Formula & Method & Remark & Result \\
\hline
Pm-3m MgAg(110) on P63/mmc Li3P(0001) & r2SCAN+rVV10 with HSE06 band edges & this method failed a lab check: a barrier's change between two metals on one substrate & Schottky barrier height for electrons 0.18 eV; Schottky barrier height for holes 1.10 eV \\
Sn(100) deposited on diamond-type C(111) & r2SCAN+rVV10 with HSE06 band edges & - & Schottky barrier height for electrons 3.87 eV \\